DFT results

Calculations on UGeS (P4/nmm, No. 129) with r²SCAN yield a total magnetic moment per atom of 0.00 Bohr magnetons per atom.
Calculations on PaNCl (Pmmn, No. 59) with r2SCAN+rVV10 yield a total magnetic moment per atom of 0.33 Bohr magnetons per atom.
With r²SCAN, we obtain for BiFeSe (Pbca, No. 61) a total magnetic moment per atom of 0.00 Bohr magnetons per atom.
With r²SCAN, we obtain for Fe5Al (C2/m, No. 12) a total magnetic moment per atom of 2.06 Bohr magnetons per atom.